First-principles data

Task: estimate the r²SCAN result for Sr2Fe2O5 [Pbcm] (+1.6% [010] uniaxial strain, lateral dimensions fixed).
Answer: average nearest-neighbor distance 2.038 Å, shortest O–neighbor distance in the first coordination shell 1.873 Å and first-shell O bond distance (max.) 1.971 Å

Q: What does r²SCAN give for HTT La2NiO4 (+2% (001) biaxial strain, out-of-plane dimension fixed)?
A: The average nearest-neighbor distance is 2.148 Å, the shortest O–neighbor distance in the first coordination shell is 1.981 Å and the first-shell O bond distance (max.) is 2.319 Å.

Task: estimate the r²SCAN result for A15 V3Si (shear strain of +1.5% between the [110] and [001] directions).
Answer: average nearest-neighbor distance 2.409 Å, shortest Si–neighbor distance in the first coordination shell 2.617 Å and first-shell Si bond distance (max.) 2.618 Å

Task: estimate the rev-vdW-DF2 result for Ti2VSnSe8 [P3m1] (on the lattice of W2VSnSe8).
Answer: average nearest-neighbor distance 2.568 Å and mean Ti-site bond distance (CN = 6) 2.551 Å

Task: estimate the r²SCAN result for Ga2Al4P5As [Cm] (+3% (001) biaxial strain, out-of-plane dimension fixed).
Answer: average nearest-neighbor distance 2.409 Å, shortest Ga–neighbor distance in the first coordination shell 2.390 Å and first-shell Ga bond distance (max.) 2.475 Å

Task: estimate the r²SCAN result for Cu3AgSn5 [I-4m2] (in the Cu3AgIn5 lattice).
Answer: average nearest-neighbor distance 2.668 Å and mean distance between the Sn site and its first-shell neighbors 2.858 Å

Q: What does GGA-PBEsol give for TiV2CrC4 [R3m] (on the lattice of ZrV2CrC4)?
A: The average nearest-neighbor distance is 2.108 Å and the mean Ti-site bond distance (CN = 6) is 2.169 Å.

Q: What does HSE give for Li2AuTaSe2S2 [Fmm2] (on the lattice of Li2AgTaSe2S2)?
A: The average nearest-neighbor distance is 2.393 Å and the mean Au-site bond distance (CN = 4) is 2.611 Å.

Task: estimate the HSE result for Cd2Hg3S5 [R3m] (+2.4% [1-100] uniaxial strain, lateral dimensions fixed).
Answer: average nearest-neighbor distance 2.578 Å, shortest Hg–neighbor distance in the first coordination shell 2.585 Å and first-shell Hg bond distance (max.) 2.588 Å

Task: estimate the r²SCAN result for Ti2WSn [Cmcm] (shear strain of +1.5% between the [010] and [001] directions).
Answer: average nearest-neighbor distance 2.739 Å, shortest Sn–neighbor distance in the first coordination shell 2.758 Å and first-shell Sn bond distance (max.) 3.156 Å

Task: estimate the r²SCAN result for Au8In2SnPbSb4 [Cmmm] (shear strain of +1.5% between the [100] and [010] directions).
Answer: average nearest-neighbor distance 2.824 Å, shortest In–neighbor distance in the first coordination shell 2.778 Å and first-shell In bond distance (max.) 2.868 Å

Task: estimate the GGA-PBEsol result for SbAuF6 [R-3] (on the lattice of RuAuF6).
Answer: average nearest-neighbor distance 1.980 Å and mean Sb-site bond distance (CN = 6) 1.916 Å

Task: estimate the HSE06+D3 result for CH4 [I-43m] (at 1 GPa).
Answer: average nearest-neighbor distance 1.087 Å, shortest C–neighbor distance in the first coordination shell 1.087 Å and first-shell C bond distance (max.) 1.087 Å

Q: What does GGA-PBEsol give for gamma′-Ni3Al [Pm-3m] (+2% (001) biaxial strain, out-of-plane dimension fixed)?
A: The average nearest-neighbor distance is 2.513 Å, the shortest Al–neighbor distance in the first coordination shell is 2.513 Å and the first-shell Al bond distance (max.) is 2.538 Å.

Q: What does GGA-PBEsol give for Rh5NiCu4 [P3m1] (in the Co5NiCu4 lattice)?
A: The average nearest-neighbor distance is 2.424 Å and the mean Rh-site bond distance (CN = 12) is 2.501 Å.

Task: estimate the HSE result for Al4CO4 [Cmc21] (+6.75% shear strain between [010] and [100]).
Answer: average nearest-neighbor distance 1.797 Å, shortest Al–neighbor distance in the first coordination shell 1.749 Å and first-shell Al bond distance (max.) 1.955 Å

Q: What does GGA-PBEsol give for FeCo2Ga4 [I4/mmm] (+2.4% (001) biaxial strain, out-of-plane dimension fixed)?
A: The average nearest-neighbor distance is 2.478 Å, the shortest Ga–neighbor distance in the first coordination shell is 2.478 Å and the first-shell Ga bond distance (max.) is 2.478 Å.

Q: What does r²SCAN give for ZrS [P4/nmm] (+3% (110) biaxial strain, out-of-plane dimension fixed)?
A: The average nearest-neighbor distance is 2.625 Å, the shortest S–neighbor distance in the first coordination shell is 2.625 Å and the first-shell S bond distance (max.) is 3.022 Å.

Task: estimate the HSE result for Cu2CdSiTe4 [Ama2] (shear strain of +2.25% between the [100] and [010] directions).
Answer: average nearest-neighbor distance 2.589 Å, shortest Si–neighbor distance in the first coordination shell 2.536 Å and first-shell Si bond distance (max.) 2.555 Å

Task: estimate the HSE result for Na2ZrSeO6 [R-3] (+2% (0001) biaxial strain, out-of-plane dimension fixed).
Answer: average nearest-neighbor distance 1.967 Å, shortest Zr–neighbor distance in the first coordination shell 2.085 Å and first-shell Zr bond distance (max.) 2.085 Å

Q: What does GGA-PBEsol give for Sc2MnCuSn4 [Amm2] (in the Sc2MnCuGa4 lattice)?
A: The average nearest-neighbor distance is 2.499 Å and the mean Sn-site bond distance (CN = 12) is 2.842 Å.

Task: estimate the r²SCAN result for BaAl4 [I4/mmm] (+1.5% (001) biaxial strain, out-of-plane dimension fixed).
Answer: average nearest-neighbor distance 2.894 Å, shortest Ba–neighbor distance in the first coordination shell 3.544 Å and first-shell Ba bond distance (max.) 3.658 Å

Q: What does GGA-PBEsol give for cubic K2TeCl6 [Fm-3m] (on the lattice of Rb2TeCl6)?
A: The average nearest-neighbor distance is 2.776 Å and the mean K-site bond distance (CN = 12) is 3.607 Å.

Task: estimate the r²SCAN result for PtIn2 [I4/mcm] (in the RhIn2 lattice).
Answer: average nearest-neighbor distance 2.819 Å and mean Pt-site bond distance (CN = 10) 2.847 Å